Calculated properties

crystal  symmetry  system  functional  remark  result
tetragonal Mo2N  I41/amd  diffusion of interstitial nickel  PBEsol on r²SCAN geometries  not checked against measurements; the host's order may not be its lowest; the perfect host can distort, which makes this less sure; a lower, rearranged form of the interstitial may be missing  migration barrier (in all three dimensions) 2.23 eV; solution energy at the highest saddle (against bulk Ni) 4.48 eV
diffusion of the Al interstitial or interstitialcy along the Σ7 (321)[-111] symmetric tilt grain boundary in diamond-cubic Si  -  charge +1  r2SCAN  not checked against measurements; no finite-size charge correction  migration barrier (along [-111]) 0.83 eV; migration barrier (along [1-45]) 0.83 eV
orthorhombic PdSi  Pnma  silicon-on-palladium-site plus palladium monovacancy pair  RPBE  the same calculation in r2SCAN missed its lab check on diffusion in compounds; a lower path may exist  migration barrier (along a) 1.94 eV; activation energy of diffusion, formation plus migration (along a, stoichiometric crystal at 300 °C) 3.77 eV; migration barrier (along b) 1.17 eV; activation energy of diffusion, formation plus migration (along b, stoichiometric crystal at 300 °C) 3.00 eV; migration barrier (along c) 1.94 eV; activation energy of diffusion, formation plus migration (along c, stoichiometric crystal at 300 °C) 3.77 eV
cubic TaC  Fm-3m  ruthenium diffusion by exchange with a vacancy, on C's site, paired with a vacancy of C  PBEsol on r²SCAN geometries  not checked against measurements; activation energies built on it missed their lab check  migration barrier (in all three dimensions) 2.73 eV; top of the highest hop in which the guest moves (above the lowest guest-vacancy pair) 1.54 eV
monoclinic InGaZnO4  P2/m  diffusion of interstitial germanium, with its cations ordered, path: the lowest for long-range travel along one line, charge +2  PBEsol  not checked against measurements  migration barrier 1.59 eV
the Rh vacancy on fcc Rh(331)  -  in a larger cell of 180 sites, ideal cut  PBEsol  the same calculation in r2SCAN missed its lab check on pure metals' adatoms  migration barrier (along [-110]) 1.21 eV; migration barrier (across [-110]) 2.16 eV
the W adatom on bcc W(321)  -  in a larger cell of 144 sites, ideal cut  PBEsol  the same calculation in r2SCAN missed its lab check; a lower path may exist  migration barrier (across [-111]) 2.30 eV
orthorhombic NiSi  Pnma  indium diffusion by exchange with a vacancy, on Si's site, paired with a vacancy of Si, axes b < a < c  RPBE on r²SCAN geometries  not checked against measurements; an upper bound; activation energies built on it missed their lab check  migration barrier (along [010]) 1.39 eV; upper bound on the migration barrier (in all three dimensions) 1.61 eV; top of the highest hop in which the guest moves (above the lowest guest-vacancy pair) 0.36 eV
alpha-Al2O3  -  diffusion of interstitial gallium, path: the lowest for long-range travel, charge +1  PBEsol  not checked against measurements  migration barrier 1.76 eV
Si adatom on the Ca/Si-terminated (001) surface of CrB-type CaSi  -  ideal cut  r2SCAN  this method missed its lab check on pure metals' adatoms; a lower path may exist; uses lower magnetic states in which it wasn't relaxed; this ideal face wouldn't be stable in equilibrium  migration barrier (across [100]) 1.79 eV; activation energy of diffusion, formation plus migration (across [100], stoichiometric crystal at 300 °C) 2.02 eV
diffusion of the Si self-interstitial along the (211) twin boundary in C11b WSi2  -  -  RPBE  not checked against measurements  migration barrier (along [1-20]) 0.93 eV; migration barrier (along [21-5]) 0.93 eV; migration barrier in the easiest direction minus the bulk's 0.53 eV; migration barrier in the easiest direction minus the bulk's, plus the segregation energy -3.69 eV
cubic Al3Sc  Pm-3m  iron diffusion by exchange with a vacancy, on Al's site, paired with a vacancy of Al  PBEsol on r²SCAN geometries  not checked against measurements; activation energies built on it missed their lab check  migration barrier (in all three dimensions) 1.57 eV; top of the highest hop in which the guest moves (above the lowest guest-vacancy pair) 1.57 eV
orthorhombic TiSi2  Fddd  palladium diffusion by exchange with a vacancy, on Si's site, paired with a vacancy of Si, axes a < b < c  optB86b-vdW on r²SCAN geometries  not checked against measurements; an upper bound; activation energies built on it missed their lab check  migration barrier (within the (001) plane) 1.05 eV; upper bound on the migration barrier (in all three dimensions) 1.06 eV; top of the highest hop in which the guest moves (above the lowest guest-vacancy pair) 0.88 eV
Si adatom on ZrSi2(001) (C49 structure, Si/Zr termination)  -  ideal cut  r2SCAN  this method missed its lab check on pure metals' adatoms; a lower path may exist; uses lower magnetic states in which it wasn't relaxed; this ideal face wouldn't be stable in equilibrium  migration barrier (across [100]) 1.92 eV; migration barrier counted from the lowest metastable state on its path (across [100]) 1.63 eV
silicon monovacancy on the mixed hafnium–silicon termination of FeB-type HfSi(001)  -  ideal cut, lowest-energy termination  r2SCAN  this method missed its lab check on pure metals' adatoms; uses lower magnetic states in which it wasn't relaxed; this ideal face wouldn't be stable in equilibrium  migration barrier (along [010]) 2.34 eV; activation energy of diffusion, formation plus migration (along [010], stoichiometric crystal at 300 °C) 3.95 eV; migration barrier (across [010]) 2.95 eV; activation energy of diffusion, formation plus migration (across [010], stoichiometric crystal at 300 °C) 4.57 eV
cubic TiC  Fm-3m  diffusion of interstitial nickel  PBEsol on r²SCAN geometries  not checked against measurements  migration barrier (in all three dimensions) 1.46 eV; solution energy at the highest saddle (against bulk Ni) 6.53 eV
RuAl  Pm-3m  Cu migration by the vacancy mechanism, on Al's site, paired with a vacancy of Al  optB86b-vdW on r²SCAN geometries  not checked against measurements; a structure wasn't relaxed in its final electronic state; an upper bound; activation energies built on it missed their lab check  migration barrier (in all three dimensions) 3.07 eV; top of the highest hop in which the guest moves (above the lowest guest-vacancy pair) 1.10 eV
Ta2AlC  P63/mmc  Al migration by the vacancy mechanism, self-diffusion  HSE06 on r²SCAN geometries  not checked against measurements; a hybrid on so coarse a k-mesh is unreliable in a metal; activation energies built on it missed their lab check  migration barrier (within the (001) plane) 0.68 eV
hcp Ru  P63/mmc  vacancy-assisted diffusion of substitutional palladium on ruthenium sites, path: the lowest for long-range travel  RPBE  -  migration barrier 2.24 eV